Computed values

MgAg$_{2}$Ga (100) surface (space group No. 225), terminated by a half layer of Ag over MgGa by DFT (r2SCAN) → WF 4.2 eV
La3GaO6 (space group Cmc21), Cl on O's site, site 4a at 0 0.45 0.7, in the growth that favours it most by r²SCAN with HSE06 band edges → energy of formation for net charge +1 with the electron chemical potential at the VBM -1.72 eV, energy of formation for net charge 0 with the electron chemical potential at the VBM 2.55 eV, energy of formation for net charge -1 with the electron chemical potential at the VBM 6.54 eV
Cs$_{2}$LiScCl$_{6}$ (space group No. 166), Mg$_{\mathrm{Sc}}$, Wyckoff 3a (0, 0, 0), at the chemical potential limit that most favors the defect by r²SCAN+rVV10 with HSE06 band edges (remark: further charges may be stable) → formation energy with the Fermi level at midgap -0.20 eV
Tb$_{3}$Cu$_{3}$Sb$_{4}$ (space group No. 220), C$_{\mathrm{Sb}}$ by r²SCAN with HSE06 band edges → number of unpaired spins in charge state 0 1, number of unpaired spins in charge state -1 0.00
4H-SiC (space group P63mc), Mg on Si's site next to Sc on Si's site by hybrid DFT (HSE06) (remark: shallow levels aren't counted) → most positive stable charge state 1 e, most negative stable charge state -3 e
Y6P2Se3S (space group C2/m), (11-2) surface, ending in Y6P2Se3S over Y6P2Se3S by DFT (r2SCAN) → WF 2.6 eV
Sc$_{2}$In$_{4}$O$_{9}$ (space group No. 165), Sc$_{\mathrm{i}}$ by r²SCAN with HSE06 band edges (remark: further charges may be stable) → photoluminescence linewidth at 300 K for recombination of a valence-band hole with the defect in charge state +2 0.59 eV
wurtzite aluminium nitride, Si$_{\mathrm{Al}}$–Y$_{\mathrm{Al}}$ by hybrid DFT (HSE06) → binding energy of the complex (> 0 is attractive) for E$_{F}$ at the VBM 0.01 eV, binding energy of the complex (> 0 is attractive) for E$_{F}$ at midgap 0.13 eV, binding energy of the complex (> 0 is attractive) for E$_{F}$ at the CBM 0.59 eV, binding energy of the complex (> 0 is attractive) for neutral pair from neutral constituents 0.49 eV
SrAuSi$_{3}$ (space group No. 107), V$_{\mathrm{Sr}}^{0}$, in the strontium-rich limit by DFT (r2SCAN) → formation energy E$_{f}$ 3.2 eV
RhAsS4 (space group C2/m) by r²SCAN+rVV10 → 1L electron affinity 5.12 eV, monolayer thickness between outermost atomic centers 2.69 Å, bulk layer spacing d 5.63 Å, d$_{min}$ (interlayer, atom to atom) 3.55 Å
h-indium manganite (11$\bar{2}$0) surface (space group No. 185), terminated by Mn$_{3}$O$_{5}$ over O, from the bulk band edges by hybrid DFT (HSE06) → E$_{vac}$ − E$_{VBM}$ 6.2 eV
SrTiSiO$_{5}$ (space group No. 15), F$_{\mathrm{O}}$, 4e (0, 0.06, 0.25), under optimal growth conditions for forming this defect by r²SCAN with HSE06 band edges (remark: further charges may be stable; Its formation energy is below zero at every Fermi level, so either the crystal takes up this defect in bulk, or a competing phase that would limit it isn't listed) → formation energy with the Fermi level at midgap -1.75 eV